Simulation summary

B2 nickel monosilicide was studied in PBE, where its density of states within about 0.2 eV of the Fermi level equals 0.277 states/eV per atom and its mean Fermi velocity equals 7.070 10⁵ m/s.

Within PBEsol, HfTiGe2 (space group Pmma) (+3% biaxial strain in the (001) plane, other dimensions held) is found to have a density of states within about 0.2 eV of the Fermi level of 0.527 states/eV per atom and a mean in-plane stress, positive in tension of 8.877 GPa.